Crystal; Space group; System; Functional; Theoretical smallest direct gap [eV]
ordered Sn0.25Ge0.75Se; Pm; -0.75% [010] uniaxial strain; rev-vdW-DF2; 0.830